Simulation summary

Q: What does r²SCAN give for LAO (space group I4/mcm) (remark: doubtful: it includes the strain energy of another functional's geometry)?
A: The energy relative to the R-3c structure is -0.05 meV/atom.

Q: What does MACE-MPA-0 (machine-learned potential) give for ferroelectric LN (initialized in the R3c phase)?
A: The energy relative to the R-3c structure is -33.91 meV/atom.

Q: What does GGA-PBEsol give for B-type scandia (space group C2/m)?
A: The energy relative to the R-3c structure is 19.27 meV/atom.

Task: estimate the MACE-MPA-0 (machine-learned potential) result for yttrium orthoaluminate (space group R-3c) (initialized in the R3c phase).
Answer: energy relative to the R-3c structure 0.00 meV/atom

Q: What does GGA-PBE give for Cu1 Nb1 O3 (space group R3c)?
A: The energy relative to the R-3c structure is -5.28 meV/atom.

Task: estimate the GGA-PBEsol result for indium(III) fluoride (space group R-3c) (relaxed from the R32 structure).
Answer: energy relative to the R-3c structure 0.00 meV/atom

Q: What does MACE-MPA-0 (machine-learned potential) give for θ-Al2O3 (space group C2/m)?
A: The energy relative to the R-3c structure is 9.42 meV/atom.

Task: estimate the GGA-PBEsol result for lanthanum gallate (space group Imma) (remark: doubtful: it includes the strain energy of another functional's geometry).
Answer: energy relative to the R-3c structure -0.63 meV/atom